Simulation summary

According to DD-RSH-CAM, a K-for-C substitution (K(C)) in 4H-carborundum (2b site, CN = 4 (Si), d_avg = 1.88 Å) has a distance from the K atom to its nearest neighbour, Si (charge +5) of 2.56 Å, a displacement of the K atom from the lattice site (charge +5) of 0.05 Å, a distance from the K atom to its nearest neighbour, Si (charge +4) of 2.58 Å, a displacement of the K atom from the lattice site (charge +4) of 0.03 Å, a distance from the K atom to its nearest neighbour, Si (charge +3) of 2.60 Å and a displacement of the K atom from the lattice site (charge +3) of 0.09 Å. According to DD-RSH-CAM, K on Ge's site in zinc-blende GeSi (space group F-43m) has a distance from the K atom to its nearest neighbour, Si (charge -1) of 2.77 Å and a displacement of the K atom from the lattice site (charge -1) of 1.40 Å. According to r2SCAN meta-GGA, K at an interstitial site (K(i)) in β-moly disilicide (space group P6_222) (remark: the guest may have taken a host atom's site; this charge state isn't settled) has a distance from the K atom to its nearest neighbour, Si (charge +1) of 2.66 Å and a distance from the K atom to its nearest neighbour, Si (charge -3) of 2.55 Å.